DFT results

| Formula | Space group | Case | Theory | Remark | Conduction-band effective mass [m0] |
|---|---|---|---|---|---|
| monoclinic Pb4Cd3TeS2Se4 | No. 8 | - | DFT (PBEsol) | - | 0.41 |
| rhombohedral SiP | No. 160 | 2D slab, 4-layer slab | rVV10 | - | 0.26 |
| monoclinic AgAlSeSO8 | No. 8 | - | HLE17 | - | 0.80 |
| monoclinic TiVO4 | No. 12 | - | MVS | doubtful | 3.69 |
| orthorhombic BaSrPbF6 | No. 44 | - | DFT (PBEsol) | - | 0.90 |
| SrSn2Se3 | Pmc21 | - | r2SCAN meta-GGA | - | 0.20 |
| Mo2S3Te | C2/m | sheet, 3 layers | r2SCAN+D3(BJ)-ATM | doubtful | 0.66 |
| orthorhombic RbAu2AsS4 | No. 23 | - | GAM | - | 0.51 |